DFT results

## BeSiTe4Tl2 (I-42m), (100) surface plane, 4.2 Å slab
PBEsol results
ionization energy: 5.19 eV

## In2Ir (Fm-3m), neutral Ir-on-In antisite (Ir(In)), 24-atom host supercell, Ir-rich regime
PBEsol results
remark: doubtful
formation energy: 1.57 eV

## MoS2Se2Ta (Pmc2_1), neutral Ta-on-Mo antisite (Ta(Mo)), relative to the pure elements, supercell of 24 atoms
r²SCAN+D3(BJ) results
formation energy: -0.59 eV

## Cl6FeFr2Na (Fm-3m), (110) surface plane, 11.0 Å slab
HSE06 results
calculated band gap: 2.66 eV

## N5Sn2Ti3 (C2/m), (100) surface plane, 5.0 Å slab
r2SCAN results
work function: 3.79 eV

## TaTi2Fe3As3 (Amm2)
HSE06 results
density of states within about 0.4 eV of the Fermi level: 0.327 states/eV per atom
energy of mixing from TiFeAs and TaFeAs in the P-62m structure: 67.88 meV/atom

## LaMgNO (Pca2_1), Bi atom occupying a Mg lattice site (Bi(Mg)), substitution level 1/8
PBEsol results
calculated widest gap near the Fermi level: 1.098 eV
calculated gap between filled and empty levels: 0.000 eV

## GePdS3, In atom occupying a Pd lattice site (In(Pd)) in a sheet, substitution level 1/4
HSE06 results
calculated gap between filled and empty levels: 0.000 eV

## SrMg2AuGa (I4mm), Zn substituting for Mg, 1 in 10
vdW-DF-C09 results
density of states within about 0.4 eV of the Fermi level: 0.558 states/eV per atom

## GeRhSc2Si (C2/m)
vdW-DF3-opt1 results
density of states within about 0.2 eV of the Fermi level: 0.563 states/eV per atom

## CaZnAsCl (R-3m), sheet, 1 layer
LDA results
mean electron effective mass: 0.10 m_e

## Mn2AuC (R-3m), (11-20) surface, 5.8 Å film
PBEsol results
work function: 4.40 eV

## Ca2Pd2Sr (P4/mbm)
PBEsol results
elastic constant C44: 24.67 GPa
Poisson's ratio (Hill average): 0.309
longitudinal speed of sound in a polycrystal: 3.697 km/s
transverse speed of sound in a polycrystal: 1.943 km/s
elastic Debye temperature: 219.2 K

## CoGeHf (Pnma), (100) surface plane, 16.0 Å slab
HSE06 results
calculated band gap: 0.00 eV

## IrO4Rb4 (C2/m), (010) surface plane, 6.5 Å slab
PBEsol results
remark: doubtful: two programs disagree under PBEsol
largest spin moment on one atom: 1.236 μB

## PdRh (P-3m1), (0001) surface plane, 8.9 Å slab
LDA results
remark: doubtful: it includes the strain energy of another functional's geometry
surface energy: 1.78 J/m2

## Y6Al2O (Fm-3m), (111) surface, 21.8 Å film
LDA results
remark: doubtful: it includes the strain energy of another functional's geometry
surface energy: 1.33 J/m2

## C3Hf5N3Ti (P3m1), neutral vacancy on the N sublattice (V(N)) (site 3 of 3), simulation box of 36 atoms
r2SCAN results
density of states within about 0.4 eV of the Fermi level: 0.250 states/eV per atom

## BiInS (C2/m), ultrathin sheet, layer count 2
HSE06+D3 results
ionization energy: 5.07 eV

## WMoS3Se (Pmn21)
r²SCAN+D3(BJ) results
mean electron effective mass: 0.68 m_e

## ordered Mg0.25Zn0.75Te (P3m1), (11-20) surface plane, 8.7 Å slab
GAM results
electron affinity: 3.24 eV

## BiMgZn, ultrathin sheet
r2SCAN results
lattice constant a: 4.742 Å
height between the outermost atoms: 4.658 Å

## SnN2 (Pa-3), (001) surface, 10.2 Å film
PBEsol results
ionization energy: 4.08 eV

## Ca2Pt3PdZn4 (P-4m2), Cd substituting for Zn (site 2 of 3), 1 in 16
HSE06 results
density of states within about 0.4 eV of the Fermi level: 0.264 states/eV per atom